DFT results

the silylation channel of the gas-phase Al(CH₃)₂Cl + Si₂H₆ reaction leading to Al(SiH₃)(CH₃)₂ + SiH₃Cl was studied in PBE0-D3(BJ)//ωB97X-D3(BJ) (remark: not checked against measurements), where its enthalpy barrier at 298 K with respect to the free reactants on the singlet potential energy surface equals 123.6 kJ mol⁻¹.
An In atom (with a share of the trapped electrons; neighbours O at 2.08, 2.22 and 2.28 Å; nearest metal Zn at 2.75 Å; 3.24 Å from the defect) at interstitial H (charge -1; as a hydroxyl; nearest metals Zn at 2.5 Å, Zn at 2.6 Å, Ga at 2.7 Å, Zn at 2.8 Å and Ga at 3.2 Å) in amorphous InGaZnO₄ quenched at 3 K/ps was studied in r²SCAN ΔSCF (remark: not checked against measurements; a learned potential made the glass; metals trap two of the electrons, and in HSE06 such forms are almost never as stable as charge +1; includes a lasting rearrangement of the glass; without the cell's charged background, about 0.2 eV higher per unit of positive charge), where its In 3d binding energy relative to the average for indium in the defect-free film equals -0.22 eV.
Within rev-vdW-DF2//r²SCAN+rVV10, pyridine adsorbed on amorphous SiO2 with 2.1 OSiMe3 and 2.1 OH per nm² (coverage 0.69 per nm², intact) (remark: not checked against measurements; distant slab atoms move, so it may depend on the cell's size; one small patch, and a learned potential made the glass; the surface is metastable, as it has a lower form) is found to have an adsorption energy (negative if bound) of -0.74 eV.
Within harmonic transition-state theory on optB88-vdW//rev-vdW-DF2, the dissociation of adsorbed AlH₃Cl into adsorbed AlH₃ and Cl on Mo(110) (remark: the same calculation in rev-vdW-DF2 missed its lab check on barriers; a bond is so stretched that an adsorbate may be little more than its pieces) is found to have a log10 k_fwd (s⁻¹) at 200 °C of 9.3, a log10 k_fwd (s⁻¹) at 300 °C of 9.8 and a log10 k_fwd (s⁻¹) at 400 °C of 10.1.
one Rh atom on a free-standing pristine PtSe₂ monolayer with the octahedral 1T structure was studied in r²SCAN+rVV10 (remark: this method missed its lab check; may not be converged), where its maximum binding energy over all sites, relative to the free atom (positive = bound) equals 3.16 eV, its ΔE_TS for atom permeation, referenced to the gas-phase atom equals -1.58 eV, its adsorption energy at the most stable site relative to bulk Rh, negative if more stable than the bulk equals 2.63 eV and its energy change on moving one Rh atom from the bulk to the transition state for crossing the sheet equals 4.21 eV.
Ti on Ge's site in diamond-cubic Ge in Fd-3m (neutral, 1e20 defects/cm³) was studied in PBEsol (partly with r²SCAN force constants) + T-matrix and Boltzmann transport (remark: the same calculation in r2SCAN missed its lab check; from a small supercell, whose images affect the defect strongly; the host's gap nearly or wholly closes in this functional), where its mean inverse phonon lifetime at 0.5 THz from the defect mass difference alone equals 0.0016 ns⁻¹, its mean inverse phonon lifetime at 1 THz from the defect mass difference alone equals 0.029 ns⁻¹, its mean inverse phonon lifetime at 1.5 THz from the defect mass difference alone equals 0.23 ns⁻¹, its mean inverse phonon lifetime at 2 THz from the defect mass difference alone equals 1.7 ns⁻¹, its mean inverse phonon lifetime at 3 THz from the defect mass difference alone equals 5.4 ns⁻¹ and its mean inverse phonon lifetime at 4 THz from the defect mass difference alone equals 1.1 ns⁻¹.
The reaction O-H* + O-ZnEt* → (O)2Zn* + C2H6 (later ligand exchange; following O-H* + ZnEt2 → O-ZnEt* + C2H6; the grafted Zn is bonded to one O and one OH of the surface) on hydroxylated In₂O₃ (bixbyite) (111), 3.4 bridging OH/nm^2 (1.78 nm² supercell) was studied in RPBE//r²SCAN+rVV10 (remark: not checked against measurements; may be largely strain), where its E_rxn to fully separated products equals 0.93 eV, its energy change of reaction up to the adsorbed products equals 1.08 eV and its desorption energy of the gas-phase product equals -0.15 eV.
Within DFT-r2SCAN, O on N's site next to interstitial H in wurtzite AlN in P63mc (charge 0, Cs symmetry, local vibrational mode: the highest of 3) is found to have a ν_harm of 1948 cm-1 and a harmonic LVM frequency ω after D-for-H substitution at the defect of 1393 cm-1.
polar o-Hf₀.₅Zr₀.₅O₂ with 18.8% of the cations replaced by Ce (zero external stress, one Hf₁₃Zr₁₃Ce₆O₆₄ SQS supercell, one domain, index 1 for the long axis and 3 for the polar axis, pointing along P relative to fluorite) was studied in DFT-HSE06 (remark: not checked against measurements), where its stiffness coefficient C44 equals 83 GPa, its stiffness coefficient C55 equals 68 GPa and its stiffness coefficient C66 equals 103 GPa.
the B–B pair (neutral atoms, isolated) (lowest-energy electronic solution found, interaction potential in units of the bare nucleus–nucleus Coulomb energy) was studied in scalar-relativistic r²SCAN (remark: not checked against measurements), where its screening function at r = 0.05 Å equals 0.744, its screening function at r = 0.07 Å equals 0.672, its screening function at r = 0.1 Å equals 0.585, its screening function at r = 0.125 Å equals 0.526, its screening function at r = 0.15 Å equals 0.474 and its screening function at r = 0.2 Å equals 0.384.
Within PBE0-D3(BJ)/SMD//B3LYP-D4, the breaking of the Si-N bond of the SiN_x model cluster Si(NH₂)(OH)₂-NHSiH₃ by the HF/H₃O⁺ pair in water (associative route in 1 M pre-associated etchant with 3 extra explicit solvent waters) (remark: this method missed its lab check; the change with temperature is unreliable; probably overstates the barrier, as another protonated group would leave first; rough, as its top isn't a saddle; ωB97M-V's Si-N barriers are far below those from measured etch rates) is found to have a per-bond log10 TST rate (rate in s⁻¹) for 1 M preassociated etchant at T = 80 °C of 10.0.
Within PBE0-D3(BJ)//ωB97X-D3(BJ), gaseous ZrClBr (name: bromochlorozirconium) (remark: not checked against measurements; a ground state's spin is unsure) is found to have an adiabatic electron affinity (AEA) of 1.31 eV and an anion vertical detachment energy of 1.37 eV.
Within HSE06 on r²SCAN geometries, the (110) antiphase domain boundary with a lateral shift in CdS (cadmium sulfide) in F4̄3m, #216 (with an in-plane translation away from the ideal structure) (remark: not checked against measurements) is found to have a fault energy per unit area of 335 mJ/m².
Within DD-PBE0 on HSE06 geometries, an arsenic vacancy in zinc-blende GaAs in F4̄3m, #216 (charge +2, spin 1/2, about C3v symmetry, nucleus: Ga with 4 As at 2.45 to 2.46 Å, 7.83 Å from the atom with the most spin, mean of 6 alike) (remark: this charge is never the stable one; rough, as it's sensitive to the k-mesh; the isotropic part lacks core polarization) is found to have a Fermi contact term for ⁶⁹Ga of 13.7 MHz and a ⁶⁹Ga anisotropic hyperfine parameter b (A∥ = a + 2b) of 0.44 MHz.
a pair of neutral Ar and Hg atoms in vacuum (lowest electronic state identified) was studied in scalar-relativistic r²SCAN, where its HOMO energy at 0.7 Å equals -3.50 eV, its HOMO energy at 0.8 Å equals -3.65 eV, its HOMO energy at 0.9 Å equals -3.75 eV, its HOMO energy at 1 Å equals -3.83 eV, its HOMO energy at 1.1 Å equals -3.82 eV and its HOMO energy at 1.2 Å equals -3.78 eV.
Within r²SCAN+rVV10//rev-vdW-DF2, Ir(acac)(CO)₂ adsorbed on the Ir(111) surface (acac: acetylacetonate) (remark: the same calculation in rev-vdW-DF2 missed its lab check on binding energies) is found to have a free energy of adsorption with harmonic vibrational contributions at 200 °C and 10 Pa of -2.13 eV, a free energy of adsorption with harmonic vibrational contributions at 300 °C and 10 Pa of -1.83 eV and a free energy of adsorption with harmonic vibrational contributions at 400 °C and 10 Pa of -1.54 eV.
the gas-phase dissociative ionization e⁻ + SbHMe → SbMe⁺ + H + 2 e⁻ was studied in B2GP-PLYP-D3(BJ)//ωB97X-D3(BJ) (remark: not checked against measurements), where its reaction threshold energy from thermochemistry at 0 K equals 10.44 eV.
Within DFT-HSE06, the N-for-O substitution in amorphous In-Zn oxide with 2 In to every 1 Zn (4-fold O site, pre-defect distances 1.96/2.04 Å to Zn and 2.13/2.20 Å to In) (remark: a learned potential made the glass; not checked against measurements, and a related check on crystals missed; one site in one model) is found to have a (+/-) CTL above the VBM of 1.37 eV.
A carbon atom occupying an oxygen lattice site in beta-Ga₂O₃ in C2/m, #12 (three-coordinate oxygen site (two Ga_tet neighbors), defect charge +4, relaxed to C_i–vacancy-like geometry, electron–phonon scattering not included, isotropic average) was studied in PBEsol (partly with r²SCAN force constants) + T-matrix and Boltzmann transport (remark: the same calculation in r2SCAN missed its lab check on dopants that give free carriers; the defect's scattering is probably a little low; rough, as an atom is too loosely held to be harmonic), where its κ_ph (T = 300 K, n_def = 1 × 10¹⁷ cm⁻³) equals 16.9 W m⁻¹ K⁻¹, its lattice thermal conductivity at room temperature for a defect concentration of 1 × 10¹⁸ cm⁻³ equals 16.6 W m⁻¹ K⁻¹, its κ_lat(300 K) at a defect concentration of 1×10¹⁹ cm⁻³ equals 14.5 W m⁻¹ K⁻¹, its lattice heat conductivity for 1 × 10²⁰ defects per cubic centimetre at room temperature equals 8.17 W m⁻¹ K⁻¹ and its k_L (300 K, defect conc. 1e21 cm⁻³) equals 3.28 W m⁻¹ K⁻¹.
Within ωB97X-D3(BJ), gaseous WF5(OEt) (name: ethoxopentafluorotungsten) is found to have a zero-point vibrational energy of 2.270 eV.
Within r²SCAN+rVV10//rev-vdW-DF2, the reaction IrF6(g) + 3/2 Al(CH3)3(g) → IrAl(s) + 1/2 AlF3(g) + 9/2 CH3F(g) (remark: this method missed its lab check, putting depositions too far uphill) is found to have a reaction energy from total electronic energies of -7.70 eV, a free energy of reaction, ΔG_r, at 200 °C and a partial pressure of 1 bar for each gas of -8.84 eV, a free energy of reaction, ΔG_r, at 300 °C and a partial pressure of 1 bar for each gas of -9.10 eV and a free energy of reaction, ΔG_r, at 400 °C and a partial pressure of 1 bar for each gas of -9.34 eV.
gaseous GaMe2(NMe3) (name: dimethyl(trimethylamine)gallium) was studied in ωB97M-V without VV10//ωB97X-D3(BJ), where its μ_tot equals 4.29 D.
V_O + Se near the interface of a-SiO₂ on a-InGaZnO₄ (model 2) (0.5 Å from interface 1 on the amorphous InGaZnO₄ side) was studied in DFT-HSE06 (remark: one site in one model; a metastable level; includes a wider rearrangement of the stack; this method missed its lab check), where its thermodynamic charge-state transition energy (+1/0) measured from the valence band top of amorphous InGaZnO₄ equals 1.17 eV.
Na migration by the vacancy mechanism in MoSi2 in I4/mmm (on Si's site, paired with a vacancy of Si) was studied in RPBE on r²SCAN geometries (remark: not checked against measurements; may not be converged with the cell's size), where its solute–vacancy binding energy (positive = attractive) equals 0.02 eV.